First-principles data

Task: estimate the r2SCAN result for magnesium hafnate (space group #161).
Answer: net spin moment 0.00 μB per atom

Q: What does r2SCAN give for CsCl-type AlGd?
A: The net spin moment is 0.00 μB per atom.

Task: estimate the r2SCAN result for Cu4SrO3 (space group #47).
Answer: net spin moment 0.00 μB per atom

Task: estimate the r2SCAN+rVV10 result for breithauptite (NiSb) (space group P63/mmc).
Answer: net spin moment 0.00 μB per atom

Q: What does r2SCAN give for Be2Co3V (space group #63)?
A: The net spin moment is 0.00 μB per atom.

Q: What does r2SCAN give for Mg3B2N4 (space group #82)?
A: The net spin moment is 0.00 μB per atom.

Task: estimate the r2SCAN result for Ir2Zr2SbAs (space group #115).
Answer: net spin moment 0.00 μB per atom

Q: What does r2SCAN+rVV10 give for rhombohedral Sb2Se3 (space group R-3m)?
A: The net spin moment is 0.00 μB per atom.

Task: estimate the PBEsol result for BeCrN2 (space group R3m).
Answer: net spin moment 0.00 μB per atom

Task: estimate the r2SCAN result for La2ScN3 (space group P1).
Answer: net spin moment 0.00 μB per atom

Task: estimate the r2SCAN+rVV10 result for SnVO3F (space group C2/m).
Answer: net spin moment 0.00 μB per atom

Task: estimate the r2SCAN result for Zr6FeAl2 (space group P-62m).
Answer: net spin moment 0.00 μB per atom